We ran r2SCAN on Br_{i} diffusion in Al3Ni2 (P-3m1) (at rest Br takes a site of Ni and pushes that atom out, at the highest saddle for diffusion in three dimensions, Br next to 5 Ni and 4 Al, host Al/Ni displaced off the lattice sites) and found that its shortest Br-Ni distance is 2.35 Å, its shortest Br-Al distance is 2.65 Å, its distance of Br from the nearest ideal Al site (a vacated one) is 0.54 Å and its distance of Br from the nearest vacated Ni site is 2.5 Å.